First-principles data

Within optB88-vdW, NaLi2LaBi2 in P-3m1 is found to have a formation energy of -0.8 eV/atom.
TiPSe in Immm was studied in GGA-PBEsol, where its formation energy equals -1.1 eV/atom.
Within r²SCAN+rVV10, Mo3Se4 in R-3m (remark: not the ground state) is found to have a formation energy of -0.1 eV/atom.
Within HSE06 hybrid DFT, BeZnHgSe3 in Cm is found to have a formation energy of -0.7 eV/atom.
Within GGA-PBEsol, SrPdGe3 in I4mm is found to have a formation energy of -0.6 eV/atom.
Within PET-OMat-S (machine-learned potential), InGaSb2 in P3m1 is found to have a formation energy of -0.1 eV/atom.
Within r2SCAN meta-GGA, C14 Nb2Co3Si is found to have a formation energy of -0.4 eV/atom.
Within PET-OMAD-S (machine-learned potential), MoPd in R-3m is found to have a formation energy of 0.1 eV/atom.
LaSb in P4/mmm was studied in PET-OMat-S (machine-learned potential), where its formation energy equals -1.0 eV/atom. In the lab, LaSb (NaCl type, Fm-3m) shows a formation enthalpy of -70.8 kcal/mol.
KAs4N3O6 in P6/mmm was studied in HSE06+D3(BJ) (remark: doubtful: it includes the strain energy of another functional's geometry), where its formation energy equals -1.0 eV/atom.
Within r2SCAN meta-GGA, In2Ga4AlAs7 in R3m is found to have a formation energy of -0.4 eV/atom.
Within r2SCAN meta-GGA, MnCu5 in Cmmm is found to have a formation energy of 0.0 eV/atom.
NiPtGe4 in P2_12_12 was studied in GGA-PBEsol, where its formation energy equals -0.3 eV/atom.
CaAuAg3 in I4mm was studied in SOGGA, where its formation energy equals -0.2 eV/atom.
Within r²SCAN+rVV10+SOC, CsCuF6 in R-3 is found to have a formation energy of -1.7 eV/atom.
Within optB86b-vdW, Sc3Co2Ag3 in P-62m is found to have a formation energy of -0.3 eV/atom.
Within PET-OMat-S (machine-learned potential), Ag8Ga in I4/mmm is found to have a formation energy of 0.0 eV/atom.
Ru3PtAl4 in R-3m was studied in rev-vdW-DF2 (remark: doubtful: it includes the strain energy of another functional's geometry), where its formation energy equals -0.8 eV/atom.
Within LAK, RbRuF6 in R-3m (remark: doubtful: it includes the strain energy of another functional's geometry) is found to have a formation energy of -2.5 eV/atom.
Pb2ZrTiO6 in Fm-3m was studied in r²SCAN+rVV10, where its formation energy equals -2.7 eV/atom.
Within SevenNet-l3i5+D3(BJ) (machine-learned potential), Ag2Bi2O2SSe in P4mm is found to have a formation energy of -0.7 eV/atom.
NaLi2MoO4 in P-42c was studied in LAK (remark: doubtful: it includes the strain energy of another functional's geometry), where its formation energy equals -2.2 eV/atom.
PbCdTe2 in P3m1 was studied in MACE-MPA-0 (machine-learned potential), where its formation energy equals -0.4 eV/atom.
Within GGA-PBEsol, TiAlRu in Pmma is found to have a formation energy of -0.5 eV/atom.